First-principles data

* NiSi2 (Fm-3m), H migration by the interstitial mechanism, no tunneling: PBEsol + harmonic transition-state theory on rescaled r2SCAN geometries and vibrations (remark: not checked against measurements; most of the impurity would be trapped at vacancies, so a measured diffusivity would be lower; reaching this path from the most stable site may cost more) base-10 logarithm of the diffusivity D (m²/s) at 100 °C -10.7, base-10 logarithm of the diffusivity D (m²/s) at 400 °C -8.5, base-10 logarithm of the diffusivity D (m²/s) at 800 °C -7.8, activation energy for diffusion from the Arrhenius slope at 400 °C 0.31 eV, common logarithm of the diffusion frequency factor D₀ in m²/s at 400 °C -6.2
* excess hydrogen atom in a-Ru$_{80}$P$_{20}$, mean over cells, no tunneling: PBEsol + harmonic transition-state theory on rescaled r2SCAN geometries and vibrations (remark: the same calculation in r2SCAN missed its lab check on diffusion barriers; for H in metallic glasses such barriers are mostly above the measured ones; a learned potential made the glass; may be off by several orders of magnitude) decimal logarithm of diffusivity D in m²·s⁻¹ at T = 25 °C -19.2, decimal logarithm of diffusivity D in m²·s⁻¹ at T = 100 °C -16.7, decimal logarithm of diffusivity D in m²·s⁻¹ at T = 400 °C -12.2